Calculated properties

formula, case, functional, remark, thermochemical threshold energy at 0 K [eV]
the gas-phase dissociative electron attachment e⁻ + WI3 → WI2⁻ + I, -, CCSD(T)//ωB97X-D3(BJ), not checked against measurements, 0.63
electron-impact ion-pair formation from gas-phase RhCl3 giving RhCl2⁺ and Cl⁻, -, B2GP-PLYP-D3(BJ)//ωB97X-D3(BJ), not checked against measurements; a ground state's spin is unsure, 8.64
gas-phase dissociative electron attachment e⁻ + Mo(Me-amd)2 → Mo(Me-amd)⁻ + Me-amd, "Me-amd: N,N'-dimethylacetamidinato", B2GP-PLYP-D3(BJ)//ωB97X-D3(BJ), not checked against measurements; a ground state's spin is unsure, 4.68
gas-phase dissociative electron attachment e⁻ + SrMe → Sr + CH3⁻, -, r2SCAN-D4//ωB97X-D3(BJ), not checked against measurements, 1.73
the gas-phase dissociative ionization e⁻ + Ru(CO)4(NH3) → Ru(CO)4⁺ + NH3 + 2 e⁻, -, PBE0-D3(BJ)//ωB97X-D3(BJ), not checked against measurements, 8.38
gas-phase dissociative ionization e⁻ + SnCl3(NMe2) → SnCl3 + NMe2⁺ + 2 e⁻, -, B2GP-PLYP-D3(BJ)//ωB97X-D3(BJ), "not checked against measurements; a ground state's spin is unsure; the ion is taken intact, though it has a lower isomer", 11.34
gas-phase dissociative ionization e⁻ + SnH3(OMe) → SnH2(OMe)⁺ + H + 2 e⁻, -, PBE0-D3(BJ)//ωB97X-D3(BJ), not checked against measurements, 10.34
electron-impact ion-pair formation from gas-phase IrF6 giving IrF5⁺ and F⁻, -, r2SCAN-D4//ωB97X-D3(BJ), not checked against measurements, 11.86
the gas-phase dissociative ionization e⁻ + RhCl(OH) → RhCl⁺ + OH + 2 e⁻, -, B2GP-PLYP-D3(BJ)//ωB97X-D3(BJ), not checked against measurements, 11.99
the gas-phase dissociative ionization e⁻ + GaMe2(SMe) → GaMe(SMe) + CH3⁺ + 2 e⁻, -, r2SCAN-D4//ωB97X-D3(BJ), not checked against measurements, 13.07
gas-phase dissociative electron attachment e⁻ + AlCl2(OSiMe3) → AlCl(OSiMe3) + Cl⁻, -, ωB97M-V//ωB97X-D3(BJ), not checked against measurements, 1.53
gas-phase ion-pair formation e⁻ + tBuNHNH2 → (CH3)3CNNH2⁺ + H⁻ + e⁻, parent molecule: tert-butylhydrazine, B2GP-PLYP-D3(BJ)//ωB97X-D3(BJ), not checked against measurements, 9.33
ion-pair production in the gas phase (e + ZrO(OH) → ZrO⁺ + OH⁻ + e), -, PBE0-D3(BJ)//ωB97X-D3(BJ), not checked against measurements, 10.25
gas-phase dissociative electron attachment e⁻ + AlMeF2 → AlF2⁻ + CH3, -, PBE0-D3(BJ)//ωB97X-D3(BJ), not checked against measurements, 1.60
the gas-phase dissociative ionization e⁻ + CF2ICF2I → CF2ICFI⁺ + F + 2 e⁻, "parent molecule: tetrafluoro-1,2-diiodoethane", ωB97M-V//ωB97X-D3(BJ), -, 12.94
the gas-phase dissociative ionization e⁻ + FeH(CO) → FeH + CO⁺ + 2 e⁻, -, r2SCAN-D4//ωB97X-D3(BJ), not checked against measurements, 15.80
the gas-phase dissociative electron attachment e⁻ + GeH2(NMe2)2 → GeH(NMe2)2 + H⁻, -, ωB97M-V//ωB97X-D3(BJ), not checked against measurements, 2.64
process WF2Cl3(g) + e⁻ → WFCl3(g) + F⁺(g) + 2e⁻, -, PBE0-D3(BJ)//ωB97X-D3(BJ), not checked against measurements, 21.93
process TaO(OH)(g) + e⁻ → Ta(OH)(g) + O⁺(g) + 2e⁻, -, CCSD(T)//ωB97X-D3(BJ), not checked against measurements; spin-contaminated, 21.68
gas-phase dissociative ionization e⁻ + ZnEt(OSiH3) → Zn(OSiH3) + C2H5⁺ + 2 e⁻, -, r2SCAN-D4//ωB97X-D3(BJ), not checked against measurements, 11.08
gas-phase ion-pair formation e⁻ + Zr(OtBu)2 → Zr(OtBu)⁺ + OtBu⁻ + e⁻, -, B2GP-PLYP-D3(BJ)//ωB97X-D3(BJ), not checked against measurements, 9.03
gas-phase dissociative electron attachment e⁻ + n-C3F7I → C2F5 + CF2I⁻, parent molecule: heptafluoro-1-iodopropane, r2SCAN-D4//ωB97X-D3(BJ), not checked against measurements, 1.02
SH(g) + e⁻ → S⁻(g) + H(g), -, B2GP-PLYP-D3(BJ)//ωB97X-D3(BJ), not checked against measurements, 1.53
process SnH(NH2)3(g) + e⁻ → Sn(NH2)3(g) + H⁺(g) + 2e⁻, -, PBE0-D3(BJ)//ωB97X-D3(BJ), not checked against measurements, 16.45
"e + SnF3(OH) → OH + SnF3+ + 2e (dissociative ionization, gas phase)", -, r2SCAN-D4//ωB97X-D3(BJ), not checked against measurements, 13.67
TaF5⁻ production from (TaF5)2(g) by electron attachment with loss of neutral TaF5, -, r2SCAN-D4//ωB97X-D3(BJ), not checked against measurements, 0.09
gas-phase dissociative electron attachment e⁻ + MoO2EtCl → Mo(O)EtCl⁻ (rearranged) + O, -, r2SCAN-D4//ωB97X-D3(BJ), not checked against measurements, 4.31
dissociative electron capture by gaseous ScH2(NH2) to give ScH(NH2)⁻ and atomic hydrogen, -, CCSD(T)//ωB97X-D3(BJ), not checked against measurements; spin-contaminated, 2.42
the gas-phase ion-pair formation e⁻ + WF → W⁺ + F⁻ + e⁻, -, r2SCAN-D4//ωB97X-D3(BJ), "not checked against measurements; includes a large, rough spin-orbit shift", 10.06
the gas-phase ion-pair formation e⁻ + Hf(MeCp)2 → Hf(MeCp)⁺ + MeCp⁻ + e⁻, -, B2GP-PLYP-D3(BJ)//ωB97X-D3(BJ), not checked against measurements; a ground state's spin is unsure, 8.90
the gas-phase dissociative ionization e⁻ + Pt(CO)2(OH2) → Pt(CO)(OH2) + CO⁺ + 2 e⁻, -, PBE0-D3(BJ)//ωB97X-D3(BJ), not checked against measurements, 15.07
gas-phase DEA reaction NbO2 + e⁻ → NbO + O⁻, -, B2GP-PLYP-D3(BJ)//ωB97X-D3(BJ), not checked against measurements, 5.36